Simulation summary

r2SCAN+rVV10 predicts that a free-standing (111) film of 5 cation layers cut from polar orthorhombic (Pca21) Hf0.5Zr0.5O2 (polar axis c, Hf and Zr in alternate planes, bare) (remark: not checked against measurements) has an avg. O bond length (O CN = 2, negative polar face) of 1.99 Å, an average Bader charge of O bonded to 2 cations at the negative polar face of -1.25 e, an avg. O bond length (O CN = 3, negative polar face) of 2.14 Å, an average Bader charge of O bonded to 3 cations at the negative polar face of -1.33 e, an avg. O bond length (O CN = 4, negative polar face) of 2.20 Å and an average Bader charge of O bonded to 4 cations at the negative polar face of -1.33 e.
r2SCAN+rVV10 predicts that a freestanding (010)-oriented ZrO2 thin film 8 cation layers thick, cut from the ferroelectric orthorhombic Pca2_1 phase (in-plane variable-cell relaxation, area A taken as cut, bare surfaces, polar axis ∥ [001]) (remark: not checked against measurements) has a mean d(M–O_2c) at the surface of 1.99 Å, an average Bader charge of 2-fold coordinated surface O of -1.22 e, a mean d(M–O_4c) at the surface of 2.24 Å and an average Bader charge of 4-fold coordinated surface O of -1.38 e.
r2SCAN+rVV10 gives a free-standing (111) film of 5 cation layers cut from polar orthorhombic (Pca21) HfO2 (polar axis c, at +1.5% biaxial strain, with 1 × (OH⁻ added on the positive face and H⁺ added on the negative face) per 46 Å² cell) (remark: not checked against measurements) a mean d(M–O_2c) at the P⁺ surface of 2.04 Å, an average Bader charge of O_2c on the P+ surface of -1.31 e, a mean d(M–O_3c) at the P⁺ surface of 2.15 Å, an average Bader charge of O_3c on the P+ surface of -1.33 e, a mean d(M–O_4c) at the P⁺ surface of 2.19 Å and an average Bader charge of O_4c on the P+ surface of -1.33 e.
r2SCAN+rVV10 gives anatase TiO2 (001) (bulk I41/amd, free-standing slab, 3 cation layers) (zero adsorbate coverage) (remark: not checked against measurements) a mean d(M–O_2c) at the surface of 1.97 Å, an average Bader charge of 2-fold coordinated surface O of -1.10 e, a mean d(M–O_3c) at the surface of 1.95 Å and an average Bader charge of 3-fold coordinated surface O of -1.19 e.